{"compound": "Sc5IrIn4", "space_group": "P4/mmm", "method": "r2SCAN", "heat of formation [eV atom⁻¹]": -0.69}
{"compound": "(101̄1)-oriented BaGa₂Ge₂ surface", "space_group": "P3̄m1", "system": "10.0 Å thick film", "method": "r2SCAN", "mean nearest-neighbor separation [Å]": 2.654, "film thickness (nucleus to nucleus) [Å]": 7.580, "minimum interatomic distance [Å]": 2.415}
{"compound": "CaMgSb", "space_group": "I4/mmm", "system": "(100) surface, 6.6 Å film", "method": "r2SCAN", "mean nearest-neighbor separation [Å]": 3.095, "film thickness (nucleus to nucleus) [Å]": 4.963, "minimum interatomic distance [Å]": 3.005}
{"compound": "Hf₅Te₄", "space_group": "I4/m", "method": "AM05", "near-Fermi-level density of states (DOS, window half-width ≈ 0.4 eV) [states/eV per atom]": 0.582}
{"compound": "CaTl₂PbBr₆", "space_group": "R3", "method": "SevenNet-0 (machine-learned potential)", "heat of formation [eV atom⁻¹]": -1.36}
{"compound": "Nb2CSe2", "space_group": "P-3m1", "system": "sheet, 1 layer", "method": "r2SCAN+D3(BJ)", "cleavage energy Ecl [J m⁻²]": 0.52}
{"compound": "Ba₂SrZn₃O₆", "space_group": "C2", "method": "HSE06", "compression modulus [GPa]": 93}
{"compound": "Hf₃Zr₄TiN₈", "space_group": "Cm", "system": "neutral Zr vacancy (site 3 of 4), supercell size: 48 atoms", "method": "HSE06", "near-Fermi-level density of states (DOS, window half-width ≈ 0.4 eV) [states/eV per atom]": 0.259}
{"compound": "(110)-oriented HfWO₄ surface", "space_group": "I4₁md", "system": "9.6 Å thick film", "method": "HSE06", "VBM depth below vacuum [eV]": 4.69}
{"compound": "(110)-oriented Ru₄GeSi₃ surface", "space_group": "P4/mmm", "system": "10.4 Å thick film", "method": "HSE06", "electron work function [eV]": 4.91}
{"compound": "KAuCdS2", "space_group": "P2/c", "system": "(010) surface, 16.0 Å film", "method": "HSE06", "γ_surf [J m⁻²]": 0.45}
{"compound": "La5CuBi3", "space_group": "P63/mcm", "system": "Gd substituting for La (8-fold site), 1 in 20", "method": "r2SCAN", "remark": "doubtful: the cells may be in different spin or electronic states, so their differences needn't come from the stated change", "near-Fermi-level density of states (DOS, window half-width ≈ 0.4 eV) [states/eV per atom]": 0.800, "total magnetic moment per cell [μB]": 20.23}
{"compound": "Mg₅Zn₂In", "space_group": "Fmmm", "system": "neutral O in an interstitial position, vs. pure elements, 32 atoms/cell", "method": "r2SCAN", "formation energy E_f [eV]": -4.44}
{"compound": "(100)-oriented YMnNiGe₂ surface", "space_group": "I4̄m2", "system": "4.0 Å thick film", "method": "PBEsol", "near-Fermi-level density of states (DOS, window half-width ≈ 0.2 eV) [states/eV per atom]": 0.817, "spin polarization around the Fermi energy [%]": -20.10, "largest single-site spin moment (m_max) [μB]": 3.235}
{"compound": "Sn₂S₃", "system": "ultrathin sheet", "method": "r2SCAN", "electron affinity (EA) [eV]": 4.59}
{"compound": "Mo₂V₂S₅Te₃", "space_group": "Cm", "system": "Sb substitutional on Te (site 3 of 3), 1/6 substitution", "method": "BEEF-vdW", "remark": "doubtful: it includes the strain energy of another functional's geometry", "substitutional energy [eV]": 0.41}